Formula	Case	Method	Remark	Result
a-In-Ga-O (cation ratio In:Ga = 1:2)	O atom (bonded to 1 In and 2 Ga; 3.61 Å from the defect) at interstitial H (charge +1; as a hydroxyl; nearest metals Ga at 2.3 Å, Ga at 2.4 Å, In at 2.8 Å, Ga at 3.0 Å and Ga at 3.0 Å)	LAK on r2SCAN geometries	such values missed their lab check; a learned potential made the glass	C_Q(¹⁷O) 5.30 MHz
amorphous In-Ga-Zn oxide (In:Ga:Zn = 2:1:3)	O atom (bonded to 2 In and 2 Zn; 3.00 Å from the defect) at interstitial H (charge -1; as H on metal; nearest metals Zn at 1.7 Å, Zn at 1.7 Å, Zn at 2.6 Å, Zn at 2.7 Å and Zn at 3.0 Å)	LAK on r2SCAN geometries	such values missed their lab check; a learned potential made the glass; usually not the lowest form at this charge; includes a lasting rearrangement of the glass	C_Q(¹⁷O) 2.13 MHz
a-In–Ga–Zn–O with cation ratio In:Ga:Zn = 1:4:1	O atom (bonded to 3 Ga; 3.20 Å from the defect) at interstitial H (charge +1; as a hydroxyl; nearest metals Zn at 2.4 Å, Ga at 2.6 Å, In at 2.7 Å, Ga at 2.9 Å and Ga at 3.3 Å)	HSE06 on r2SCAN geometries	such values missed their lab check; a learned potential made the glass	C_Q(¹⁷O) 4.10 MHz
a-In–Ga–Zn–O with cation ratio In:Ga:Zn = 4:1:1	O atom (bonded to 2 In, 1 Ga and 1 Zn at 1.86 to 2.39 Å), quenched, defect-free, sample ID 7	LAK on r2SCAN geometries	such values missed their lab check; a learned potential made the glass	C_Q(¹⁷O) 3.34 MHz
a-In–Ga–Zn–O with cation ratio In:Ga:Zn = 10:1:1	O atom (bonded to 4 In and 1 Zn at 2.19 to 2.46 Å), quenched, defect-free, sample ID 7	LAK on r2SCAN geometries	such values missed their lab check; a learned potential made the glass	C_Q(¹⁷O) 0.59 MHz
amorphous In-Ga oxide (In:Ga = 3:1)	O atom (bonded to 3 In; 3.77 Å from the defect) at an O vacancy (charge 0; the missing O was bonded to 3 In and 1 Ga; nearest metals In at 1.7 Å, In at 2.0 Å, Ga at 2.4 Å, In at 2.7 Å and In at 3.6 Å)	LAK on r2SCAN geometries	such values missed their lab check; a learned potential made the glass	C_Q(¹⁷O) 4.39 MHz
a-In–Ga–Zn–O with cation ratio In:Ga:Zn = 1:1:2	O atom (bonded to 2 In and 1 Zn; 3.36 Å from the defect) at an O vacancy holding one H (charge -1; as H on metal; the missing O was bonded to 2 In and 2 Zn; nearest metals Zn at 1.9 Å, In at 2.1 Å, Zn at 2.7 Å, In at 3.0 Å and Ga at 3.2 Å)	r2SCAN	such values missed their lab check; a learned potential made the glass; metals trap two of the electrons, and in HSE06 such forms are almost never as stable as charge +1	C_Q(¹⁷O) 4.41 MHz; asymmetry parameter of the nuclear quadrupole interaction 0.20
a-In–Ga–Zn–O with cation ratio In:Ga:Zn = 3:1:1	O atom (neighbours In at 2.08 Å (which has 4 O), In at 2.26 Å (4 O), In at 2.26 Å (6 O); 2.29 Å from the defect) at an O vacancy (charge 0; the missing O was bonded to 4 In; nearest metals In at 1.8 Å, In at 1.9 Å, In at 2.3 Å, In at 2.8 Å and Zn at 3.8 Å)	HSE06 on r2SCAN geometries	such values missed their lab check; a learned potential made the glass; the structure isn't a minimum in HSE06; includes a lasting rearrangement of the glass	C_Q(¹⁷O) 6.80 MHz; asymmetry parameter of the nuclear quadrupole interaction 0.33
a-In–Ga–Zn–O with cation ratio In:Ga:Zn = 1:2:1	O atom (bonded to 3 In and 1 Ga; 3.51 Å from the defect) at interstitial H (charge -1; as a hydroxyl; nearest metals Zn at 2.5 Å, Ga at 2.5 Å, Ga at 2.6 Å, Zn at 2.9 Å and Ga at 3.1 Å)	r2SCAN	such values missed their lab check; a learned potential made the glass; it may ionize in a larger cell; metals trap two of the electrons, and in HSE06 such forms are almost never as stable as charge +1; includes a lasting rearrangement of the glass	C_Q(¹⁷O) 3.34 MHz; asymmetry parameter of the nuclear quadrupole interaction 0.20
a-In–Ga–Zn–O with cation ratio In:Ga:Zn = 1:3:2	O atom (bonded to 1 In, 1 Ga and 2 Zn; 2.91 Å from the defect) at an O vacancy (charge +2; the missing O was bonded to 1 In, 2 Ga and 1 Zn; nearest metals In at 2.1 Å, Zn at 2.3 Å, Ga at 2.4 Å, Ga at 2.4 Å and In at 2.8 Å)	r2SCAN	such values missed their lab check; a learned potential made the glass	C_Q(¹⁷O) 2.37 MHz; asymmetry parameter of the nuclear quadrupole interaction 0.61
glassy Ga₂O₃	O atom (bonded to 3 Ga at 1.86 to 1.89 Å), quenched, defect-free, sample ID 5	LAK on r2SCAN geometries	such values missed their lab check; a learned potential made the glass	C_Q(¹⁷O) 5.23 MHz
a-Ga-Zn-O (cation ratio Ga:Zn = 1:1)	O atom (bonded to 2 Ga and 2 Zn at 1.85 to 2.09 Å), quenched, defect-free, sample ID 4	LAK on r2SCAN geometries	such values missed their lab check; a learned potential made the glass	C_Q(¹⁷O) -2.97 MHz
a-Ga-Zn-O (cation ratio Ga:Zn = 1:2)	O atom (bonded to 2 Ga and 2 Zn; 3.52 Å from the defect) at an O vacancy (charge +2; the missing O was bonded to 1 Ga and 2 Zn; nearest metals Zn at 2.3 Å, Zn at 2.6 Å, Ga at 2.9 Å, Zn at 3.1 Å and Zn at 3.1 Å)	HSE06 on r2SCAN geometries	such values missed their lab check; a learned potential made the glass	C_Q(¹⁷O) 1.72 MHz
amorphous In-Zn oxide (In:Zn = 1:5)	O atom (bonded to 4 Zn at 1.86 to 1.97 Å), defect-free, quenched sample 6	r2SCAN with semicore states	such values missed their lab check; a learned potential made the glass	C_Q(¹⁷O) -1.97 MHz
a-In–Ga–Zn–O with cation ratio In:Ga:Zn = 2:3:1	O atom (bonded to 2 In and 1 Ga; 3.50 Å from the defect) at an O vacancy holding one H (charge -1; as H on metal; the missing O was bonded to 1 In and 2 Ga; nearest metals Ga at 1.7 Å, In at 1.8 Å, Ga at 2.1 Å, Ga at 3.0 Å and Ga at 3.5 Å)	HSE06 on r2SCAN geometries	such values missed their lab check; a learned potential made the glass; the structure isn't a minimum in HSE06; metals trap two of the electrons, and in HSE06 such forms are almost never as stable as charge +1; includes a lasting rearrangement of the glass	C_Q(¹⁷O) 4.27 MHz
glassy In₂O₃	O atom (bonded to 4 In; 3.12 Å from the defect) at interstitial H (charge +1; as a hydroxyl; nearest metals In at 2.4 Å, In at 2.4 Å, In at 2.5 Å, In at 2.7 Å and In at 3.5 Å)	HSE06 on r2SCAN geometries	such values missed their lab check; a learned potential made the glass; the structure isn't a minimum in HSE06; the sign means little, as η is near 1	C_Q(¹⁷O) 1.54 MHz
a-In-Ga-O (cation ratio In:Ga = 2:1)	O atom (bonded to 3 In and 1 Ga; 3.87 Å from the defect) at interstitial H (charge +1; as a hydroxyl; nearest metals In at 2.5 Å, In at 2.5 Å, In at 2.8 Å, In at 3.0 Å and In at 3.1 Å)	r2SCAN	such values missed their lab check; a learned potential made the glass	C_Q(¹⁷O) 1.59 MHz; asymmetry parameter of the nuclear quadrupole interaction 0.60
a-In–Ga–Zn–O with cation ratio In:Ga:Zn = 5:1:6	O atom (bonded to 1 In, 1 Ga and 2 Zn; to 1 In and 3 Zn without the defect; 3.43 Å from the defect) at an O vacancy holding one H (charge +1; as H on metal; the missing O was bonded to 4 Zn; nearest metals Zn at 1.9 Å, Zn at 1.9 Å, Zn at 1.9 Å, Zn at 2.2 Å and Ga at 3.4 Å)	r2SCAN	such values missed their lab check; a learned potential made the glass	C_Q(¹⁷O) 2.42 MHz; asymmetry parameter of the nuclear quadrupole interaction 0.63
a-In-Zn-O (cation ratio In:Zn = 1:3)	O atom (bonded to 1 In and 4 Zn; 3.37 Å from the defect) at an O vacancy (charge +2; the missing O was bonded to 4 Zn; nearest metals Zn at 1.9 Å, Zn at 2.1 Å, Zn at 2.4 Å, Zn at 2.9 Å and Zn at 2.9 Å)	LAK on r2SCAN geometries	such values missed their lab check; a learned potential made the glass	C_Q(¹⁷O) 1.18 MHz
a-Ga-Zn-O (cation ratio Ga:Zn = 1:5)	O atom (bonded to 3 Zn at 1.82 to 1.91 Å), quenched, defect-free, sample ID 7	LAK on r2SCAN geometries	such values missed their lab check; a learned potential made the glass	C_Q(¹⁷O) 4.19 MHz
amorphous Ga-Zn oxide (Ga:Zn = 5:1)	O atom (bonded to 3 Ga; 3.74 Å from the defect) at interstitial H (charge +1; as a hydroxyl; nearest metals Ga at 2.3 Å, Ga at 2.4 Å, Ga at 2.7 Å, Ga at 2.9 Å and Ga at 3.1 Å)	r2SCAN	such values missed their lab check; a learned potential made the glass	C_Q(¹⁷O) 5.53 MHz; asymmetry parameter of the nuclear quadrupole interaction 0.55
a-In–Ga–Zn–O with cation ratio In:Ga:Zn = 3:1:2	O atom (of a hydroxyl; neighbours Zn at 1.88 Å (which has 4 O), Zn at 1.97 Å (5 O); H at 0.972 Å; 0.97 Å from the defect) at interstitial H (charge +1; as a hydroxyl; nearest metals Zn at 2.3 Å, Zn at 2.5 Å, Zn at 2.8 Å, Ga at 3.1 Å and Zn at 3.1 Å)	HSE06 on r2SCAN geometries	such values missed their lab check; a learned potential made the glass; the sign means little, as η is near 1	C_Q(¹⁷O) 6.69 MHz; asymmetry parameter of the nuclear quadrupole interaction 0.89
a-In–Ga–Zn–O with cation ratio In:Ga:Zn = 5:1:3	O atom (bonded to 3 In at 2.07 to 2.19 Å), quenched, defect-free, sample ID 6	LAK on r2SCAN geometries	such values missed their lab check; a learned potential made the glass	C_Q(¹⁷O) 3.34 MHz
amorphous In-Ga-Zn oxide (In:Ga:Zn = 1:1:4)	O atom (bonded to 3 Zn; 3.73 Å from the defect) at an O vacancy with one H 2.9 Å away (charge -1; as H on metal; the missing O was bonded to 4 Zn; the metals nearest to the vacant site are Zn at 1.1 Å, Zn at 1.6 Å, Zn at 2.2 Å, Zn at 3.2 Å and Zn at 3.3 Å)	LAK on r2SCAN geometries	such values missed their lab check; a learned potential made the glass; metals trap two of the electrons, and in HSE06 such forms are almost never as stable as charge +1; includes a lasting rearrangement of the glass	C_Q(¹⁷O) 3.94 MHz